Simulation summary

vdW-DF-C09 run on PtGe (space group F-43m), at 4 GPa finished: mean density of states in a window of roughly ±0.2 eV centred on E_F = 0.421 states/eV per atom, avg. Fermi velocity v_F = 9.512 10⁵ m/s, single-crystal elastic constant C11 = 123.0 GPa, single-crystal elastic constant C12 = 138.3 GPa, single-crystal elastic constant C44 = -25.52 GPa
r²SCAN+rVV10 run on MoSi₃C₄ (space group No. 156) finished: mean density of states in a window of roughly ±0.2 eV centred on E_F = 0.162 states/eV per atom
r²SCAN run on L11 PtCu (space group R-3m) (remark: doubtful) finished: mean density of states in a window of roughly ±0.2 eV centred on E_F = 0.388 states/eV per atom
GGA-PBE run on Ti₂SiGe (space group No. 10), uniaxially strained by -2.4% along [100] finished: mean density of states in a window of roughly ±0.2 eV centred on E_F = 0.569 states/eV per atom, strain energy per atom = 3.654 meV atom⁻¹, stress along the uniaxial loading direction (positive for tension) = -3.473 GPa
GGA-PBE run on FeCo₃ (space group No. 221) finished: mean density of states in a window of roughly ±0.2 eV centred on E_F = 1.019 states/eV per atom, spin polarization near the Fermi level = -68.16 %, Voigt–Reuss–Hill shear modulus = 86.59 GPa, Young's modulus (Voigt–Reuss–Hill average) = 227.4 GPa, single-crystal elastic constant C11 = 264.9 GPa, single-crystal elastic constant C12 = 171.6 GPa
GGA-PBE run on CoAgAl (space group No. 156), in the unit cell of CoCuAl finished: mean density of states in a window of roughly ±0.2 eV centred on E_F = 0.691 states/eV per atom, avg. Fermi velocity v_F = 3.619 10⁵ m/s, spin polarization near the Fermi level = -21.96 %, maximum atom-resolved spin moment = 0.723 Bohr magnetons, free-carrier plasma energy averaged over all directions = 5.206 eV, intraband plasma frequency ω_p (E ∥ ab) = 5.111 eV
RPBE run on TiHfSi₂ (space group No. 25), in the unit cell of TiTaSi₂ finished: mean density of states in a window of roughly ±0.2 eV centred on E_F = 0.558 states/eV per atom, avg. Fermi velocity v_F = 4.055 10⁵ m/s
GGA-PBE run on MnP-type NiSi (space group No. 62), at 6 gigapascals finished: mean density of states in a window of roughly ±0.2 eV centred on E_F = 0.259 states/eV per atom